a-InGaO (In:Ga = 1:1), hydroxyl's O at interstitial H (charge -1; with two electrons trapped on metals); HSE06 on r2SCAN geometries (remark: such values missed their lab check; a learned potential made the glass; some sites may ionize in a larger cell; some sites aren't minima in HSE06; most sites include a lasting rearrangement of the glass; most sites are probably less stable than at charge +1); ¹⁷O C_Q magnitude (mean of 32 sites) 5.36 MHz; lowest absolute value of C_Q(¹⁷O) across 32 sites 3.10 MHz; highest absolute value of C_Q(¹⁷O) across 32 sites 7.09 MHz; site-to-site variation in the absolute ¹⁷O quadrupole coupling constant C_Q (1σ, 32 sites) 1.04 MHz; mean abs(C_Q) of ¹⁷O over 3 sites coordinated by 2 Ga 6.14 MHz; ¹⁷O NMR quadrupolar coupling magnitude abs(C_Q), averaged over the 9 sites with 2 O–In and 1 O–Ga bonds each 5.26 MHz
amorphous Ga-Zn oxide (Ga:Zn = 1:2), O atom (of those within 4 Å) whose 1s level changes most at an O vacancy holding two H (charge 0); r2SCAN (remark: such values missed their lab check; a learned potential made the glass; some sites include a lasting rearrangement of the glass); ¹⁷O C_Q magnitude (mean of 7 sites) 3.28 MHz; lowest absolute value of C_Q(¹⁷O) across 7 sites 1.89 MHz; highest absolute value of C_Q(¹⁷O) across 7 sites 4.77 MHz; site-to-site variation in the absolute ¹⁷O quadrupole coupling constant C_Q (1σ, 7 sites) 1.03 MHz
amorphous Ga-Zn oxide (Ga:Zn = 1:5), O atom (of those within 4 Å) whose 1s level changes most at an O vacancy holding one H (charge -1; with two electrons trapped on metals); HSE06 on r2SCAN geometries (remark: such values missed their lab check; a learned potential made the glass; some sites may ionize in a larger cell; some sites aren't minima in HSE06; most sites are probably less stable than at charge +1); ¹⁷O C_Q magnitude (mean of 25 sites) 3.19 MHz; lowest absolute value of C_Q(¹⁷O) across 25 sites 1.09 MHz; highest absolute value of C_Q(¹⁷O) across 25 sites 5.77 MHz; site-to-site variation in the absolute ¹⁷O quadrupole coupling constant C_Q (1σ, 25 sites) 1.26 MHz; ¹⁷O NMR quadrupolar coupling magnitude abs(C_Q), averaged over the 3 sites with 1 O–Ga and 2 O–Zn bonds each 4.41 MHz; ¹⁷O NMR quadrupolar coupling magnitude abs(C_Q), averaged over the 9 sites with 1 O–Ga and 3 O–Zn bonds each 2.85 MHz
amorphous In-Ga-Zn oxide (In:Ga:Zn = 1:1:2), O atom (of those within 4 Å) whose 1s level changes most at an O vacancy holding one H (charge +1); LAK on r2SCAN geometries (remark: such values missed their lab check; a learned potential made the glass; some sites include a lasting rearrangement of the glass); ¹⁷O NMR quadrupolar coupling magnitude abs(C_Q), averaged over the 3 sites with 1 O–In and 2 O–Ga bonds each 5.24 MHz; mean magnitude of the nuclear quadrupole coupling constant C_Q of ¹⁷O over the 5 sites bonded to 1 In, 1 Ga and 2 Zn 2.66 MHz
a-InZnO (In:Zn = 1:5), O atom (of those within 4 Å) whose 1s level changes most at an O vacancy (charge +2); HSE06 on r2SCAN geometries (remark: such values missed their lab check; a learned potential made the glass; some sites aren't minima in HSE06; some sites include a lasting rearrangement of the glass); ¹⁷O C_Q magnitude (mean of 25 sites) 2.63 MHz; lowest absolute value of C_Q(¹⁷O) across 25 sites 1.40 MHz; highest absolute value of C_Q(¹⁷O) across 25 sites 6.19 MHz; site-to-site variation in the absolute ¹⁷O quadrupole coupling constant C_Q (1σ, 25 sites) 1.14 MHz; ¹⁷O NMR quadrupolar coupling magnitude abs(C_Q), averaged over the 3 sites with 2 O–In and 2 O–Zn bonds each 3.15 MHz; ¹⁷O NMR quadrupolar coupling magnitude abs(C_Q), averaged over the 11 sites with 1 O–In and 3 O–Zn bonds each 2.67 MHz
amorphous In-Ga-Zn oxide (In:Ga:Zn = 4:2:3), O atom (of those within 4 Å) whose 1s level changes most at an O vacancy holding one H (charge -1; with two electrons trapped on metals); LAK on r2SCAN geometries (remark: such values missed their lab check; a learned potential made the glass; most sites may ionize in a larger cell; some sites include a lasting rearrangement of the glass; most sites are probably less stable than at charge +1); ¹⁷O C_Q magnitude (mean of 23 sites) 3.65 MHz; lowest absolute value of C_Q(¹⁷O) across 23 sites 1.69 MHz; highest absolute value of C_Q(¹⁷O) across 23 sites 5.30 MHz; site-to-site variation in the absolute ¹⁷O quadrupole coupling constant C_Q (1σ, 23 sites) 1.19 MHz; mean magnitude of the nuclear quadrupole coupling constant C_Q of ¹⁷O over the 3 sites bonded to 2 In, 1 Ga and 1 Zn 2.38 MHz; mean abs(C_Q) of ¹⁷O over 5 sites coordinated by 3 In 3.78 MHz